Calculated properties

According to r2SCAN meta-GGA, orthorhombic ordered W0.5Mo0.5Si2 (Cmmm, No. 65) has an aggregate compressional wave velocity V_P of 7.828 km s⁻¹, a v_t (polycrystal) of 5.000 km s⁻¹ and a Θ_D (elastic) of 689.0 K.
At the GGA-PBEsol level, fluorite-type BaF2 shows an aggregate compressional wave velocity V_P of 4.391 km s⁻¹, a v_t (polycrystal) of 2.270 km s⁻¹ and a Θ_D (elastic) of 282.6 K. When it is measured, the longitudinal speed of sound is 4.35 km/s (fluorite, polycrystal), the transverse speed of sound is 2.284 km/s (fluorite, 298 K, Hill average, pulse superposition) and the Debye temperature is 282 K (cubic).
At the GGA-PBEsol level, c-BP (-0.75% uniaxial strain parallel to [111]) shows an aggregate compressional wave velocity V_P of 11.41 km s⁻¹, a v_t (polycrystal) of 7.391 km s⁻¹ and a Θ_D (elastic) of 1071 K. In the lab, unstrained BP (F-43m) shows a Debye temperature of 985 K.
According to GGA-PBEsol, MgGeN2 (R-3m) (-1.5% biaxial strain in the (0001) plane) has an aggregate compressional wave velocity V_P of 8.899 km s⁻¹, a v_t (polycrystal) of 5.459 km s⁻¹ and a Θ_D (elastic) of 855.4 K.
According to PET-OMAD-S (machine-learned potential), antifluorite Rb2S (Fm-3m) has an aggregate compressional wave velocity V_P of 3.122 km s⁻¹, a v_t (polycrystal) of 1.569 km s⁻¹ and a Θ_D (elastic) of 156.3 K.
According to GGA-PBEsol, rhombohedral Al3Ba2H3Si3Sr (R3, No. 146) has an aggregate compressional wave velocity V_P of 5.418 km s⁻¹, a v_t (polycrystal) of 3.340 km s⁻¹ and a Θ_D (elastic) of 406.0 K.
According to PET-OMAD-S (machine-learned potential), fluorite-type AuGa2 has an aggregate compressional wave velocity V_P of 3.172 km s⁻¹, a v_t (polycrystal) of 1.086 km s⁻¹ and a Θ_D (elastic) of 138.4 K. When AuGa2 (Fm-3m) is measured, the Debye temperature is 192 K (CaF2 type, calorimetric, from 1.4-4.2 K heat capacity, low-temperature calorimetry).
According to GGA-PBE, rock-salt ClLi has an aggregate compressional wave velocity V_P of 5.363 km s⁻¹, a v_t (polycrystal) of 3.145 km s⁻¹ and a Θ_D (elastic) of 403.3 K. Measurements on it find a longitudinal speed of sound of 5.17 km/s (rock salt, 300 K, Hill average of single-crystal constants, ultrasonic pulse), a transverse speed of sound of 3.052 km/s (rock salt, 295 K, Hill average of single-crystal constants, ultrasonic pulse) and a Debye temperature of 422 K (calorimetric, low-temperature limit).
According to PET-OMAD-S (machine-learned potential), cubic Al2LiPt (Fm-3m, No. 225) has an aggregate compressional wave velocity V_P of 4.928 km s⁻¹, a v_t (polycrystal) of 2.545 km s⁻¹ and a Θ_D (elastic) of 354.1 K.
At the GGA-PBEsol level, zinc-blende InP (F-43m) (-0.5% biaxial strain in the (001) plane) shows an aggregate compressional wave velocity V_P of 4.811 km s⁻¹, a v_t (polycrystal) of 2.588 km s⁻¹ and a Θ_D (elastic) of 293.0 K. Measurements on unstrained InP (F-43m) find a transverse speed of sound of 3.1 km/s. Measurements on unstrained InP (zincblende, F-43m) find a longitudinal speed of sound of 5.13 km/s (300 K) and a Debye temperature of 420 K (273 K, calorimetric).
At the GGA-PBEsol level, monoclinic Al2GaNP2 (Cm, No. 8) shows an aggregate compressional wave velocity V_P of 7.513 km s⁻¹, a v_t (polycrystal) of 4.222 km s⁻¹ and a Θ_D (elastic) of 549.5 K.
According to PET-OMAD-S (machine-learned potential), cubic GaLi (Fd-3m, No. 227) has an aggregate compressional wave velocity V_P of 4.272 km s⁻¹, a v_t (polycrystal) of 2.438 km s⁻¹ and a Θ_D (elastic) of 330.2 K.
At the SevenNet-0 (machine-learned potential) level, TiNbMoAl (F-43m) shows an aggregate compressional wave velocity V_P of 5.135 km s⁻¹, a v_t (polycrystal) of 1.581 km s⁻¹ and a Θ_D (elastic) of 211.0 K.
At the GGA-PBEsol level, cubic ordered Li2Se0.75S0.25 (Pm-3m, No. 221) shows an aggregate compressional wave velocity V_P of 5.308 km s⁻¹, a v_t (polycrystal) of 3.272 km s⁻¹ and a Θ_D (elastic) of 418.9 K.
At the GGA-PBEsol level, HgTe (F-43m) (at 4 GPa) shows an aggregate compressional wave velocity V_P of 3.038 km s⁻¹, a v_t (polycrystal) of 1.178 km s⁻¹ and a Θ_D (elastic) of 125.0 K. In the lab, HgTe (F-43m) at ambient pressure shows a longitudinal speed of sound of 2.76 km/s (298 K) and a Debye temperature of 142.8 K (from elastic constants, limit T to 0 K).
At the PET-OMAD-S (machine-learned potential) level, GeC7 (P-43m) shows an aggregate compressional wave velocity V_P of 12.54 km s⁻¹, a v_t (polycrystal) of 8.079 km s⁻¹ and a Θ_D (elastic) of 1376 K.
According to PET-OMAD-S (machine-learned potential), rock-salt CZr (Fm-3m, No. 225) (pressurized to 3 GPa) has an aggregate compressional wave velocity V_P of 7.837 km s⁻¹, a v_t (polycrystal) of 4.573 km s⁻¹ and a Θ_D (elastic) of 649.7 K. In experiments on CZr (Fm-3m) at ambient pressure, the longitudinal speed of sound is 8.24 km/s (298 K). In experiments on CZr (NaCl type, Fm-3m) at ambient pressure, the Debye temperature is 649 K (calorimetric).
At the PET-OMAD-S (machine-learned potential) level, cubic CGe3Si4 (P-43m, No. 215) shows an aggregate compressional wave velocity V_P of 6.440 km s⁻¹, a v_t (polycrystal) of 3.533 km s⁻¹ and a Θ_D (elastic) of 448.2 K.
According to PET-OMAD-S+D3(BJ) (machine-learned potential), fluorite-type Cl2Sr has an aggregate compressional wave velocity V_P of 4.382 km s⁻¹, a v_t (polycrystal) of 2.214 km s⁻¹ and a Θ_D (elastic) of 247.8 K. Measurements on Cl2Sr (Fm-3m) find a longitudinal speed of sound of 4.307 km/s (fluorite, 300 K, Hill average from single-crystal constants, resonance), a transverse speed of sound of 2.178 km/s (fluorite, 300 K, Hill average from single-crystal constants, resonance) and a Debye temperature of 235.7 K (fluorite, 300 K, from elastic constants, from Hill average velocities, pulse ultrasonic elastic constants).
According to PET-OMAD-S (machine-learned potential), B2 HfRu (Pm-3m) has an aggregate compressional wave velocity V_P of 4.823 km s⁻¹, a v_t (polycrystal) of 2.643 km s⁻¹ and a Θ_D (elastic) of 344.6 K.
According to GGA-PBEsol, tetragonal AsB2Sb (P-4m2, No. 115) (+3% equibiaxial strain in (100)) has an aggregate compressional wave velocity V_P of 6.356 km s⁻¹, a v_t (polycrystal) of 4.154 km s⁻¹ and a Θ_D (elastic) of 532.3 K.
According to PET-OMAD-S (machine-learned potential), TeZn has an aggregate compressional wave velocity V_P of 3.748 km s⁻¹, a v_t (polycrystal) of 2.025 km s⁻¹ and a Θ_D (elastic) of 221.6 K. As measured, TeZn (F-43m) has a longitudinal speed of sound of 3.8 km/s (298 K) and a Debye temperature of 223 K (zincblende, from elastic constants, low-temperature limit).
According to GGA-PBEsol, AlAs (+1.5% uniaxial strain parallel to [111]) has an aggregate compressional wave velocity V_P of 5.776 km s⁻¹, a v_t (polycrystal) of 3.283 km s⁻¹ and a Θ_D (elastic) of 381.5 K. Experimentally, unstrained AlAs (F-43m) has a longitudinal speed of sound of 5.7 km/s (approximate, derived from GaAs/AlAs superlattice line frequencies with elastic model, along growth axis, Raman folded acoustic phonons). Experimentally, unstrained AlAs (cubic, F-43m) has a Debye temperature of 417 K (300 K).
According to GGA-PBEsol, diamond-cubic Ge (Fd-3m) (at 1.5 GPa) has an aggregate compressional wave velocity V_P of 5.107 km s⁻¹, a v_t (polycrystal) of 3.034 km s⁻¹ and a Θ_D (elastic) of 355.2 K. Experimentally, Ge (Fd-3m) at ambient pressure has a longitudinal speed of sound of 5.4 km/s (low frequency). Experimentally, Ge (cubic, Fd-3m) at ambient pressure has a transverse speed of sound of 3.207 km/s (0 K). Experimentally, Ge (diamond, Fd-3m) at ambient pressure has a Debye temperature of 378 K (0 K).
According to GGA-PBEsol, RuRh3 (Pm-3m) has an aggregate compressional wave velocity V_P of 6.679 km s⁻¹, a v_t (polycrystal) of 3.879 km s⁻¹ and a Θ_D (elastic) of 538.5 K. Experiment gives Rh0.75Ru0.25 (alloy, Fm-3m) a Debye temperature of 396.9 K (calorimetric, from 1.4 to 4.2 K data, low-temperature specific heat).
At the GGA-PBEsol level, orthorhombic Al6TaTi (Cmmm, No. 65) shows an aggregate compressional wave velocity V_P of 7.121 km s⁻¹, a v_t (polycrystal) of 4.462 km s⁻¹ and a Θ_D (elastic) of 585.6 K.
According to PET-OMAD-S (machine-learned potential), zinc-blende CSi (pressurized to 4 GPa) has an aggregate compressional wave velocity V_P of 11.89 km s⁻¹, a v_t (polycrystal) of 7.335 km s⁻¹ and a Θ_D (elastic) of 1112 K. In experiments on CSi (3C, F-43m) at ambient pressure, the Debye temperature is 1200 K (300 K). In experiments on CSi (cubic, F-43m) at ambient pressure, the longitudinal speed of sound is 11.2 km/s. In experiments on CSi (phase not stated) at ambient pressure, the transverse speed of sound is 7.27 km/s.
According to GGA-PBE, GaSb has an aggregate compressional wave velocity V_P of 3.950 km s⁻¹, a v_t (polycrystal) of 2.289 km s⁻¹ and a Θ_D (elastic) of 243.3 K. Measurements on GaSb (F-43m) find a longitudinal speed of sound of 4.3 km/s, a transverse speed of sound of 2.52 km/s and a Debye temperature of 265 K.
At the PET-OMAD-S (machine-learned potential) level, Cr3Si-type PtV3 shows an aggregate compressional wave velocity V_P of 5.734 km s⁻¹, a v_t (polycrystal) of 3.042 km s⁻¹ and a Θ_D (elastic) of 426.0 K.
According to PET-OMAD-S (machine-learned potential), cubic Ru3Ta (Pm-3m, No. 221) has an aggregate compressional wave velocity V_P of 5.690 km s⁻¹, a v_t (polycrystal) of 2.969 km s⁻¹ and a Θ_D (elastic) of 407.6 K.
According to GGA-PBEsol, tetragonal ordered Ge0.5Si0.5C (P-4m2, No. 115) (+1% equibiaxial strain in (100)) has an aggregate compressional wave velocity V_P of 9.436 km s⁻¹, a v_t (polycrystal) of 5.977 km s⁻¹ and a Θ_D (elastic) of 873.1 K.
According to PET-OMAD-S (machine-learned potential), cubic NaZn2 (Fd-3m, No. 227) has an aggregate compressional wave velocity V_P of 3.825 km s⁻¹, a v_t (polycrystal) of 2.169 km s⁻¹ and a Θ_D (elastic) of 274.8 K.